clean (100) surface of copper, surface Cu atom (bonded to 8 Cu, and to N of the adsorbate; 0.2 Å above the adsorbate-free surface's top heavy atom; one of 3 alike) beside reacted Sn(NMe2)4 (split into C6H18N3Sn (on Cu) and C2H6N (on Cu)), coverage 0.99 per nm²
functional: r2SCAN+rVV10
remark: other products may be lower
lower end of the Cu–Cu bond-length range: 2.52 angstrom
longest Cu–Cu bond: 2.64 angstrom
Cu–N(ads) bond length: 2.04 angstrom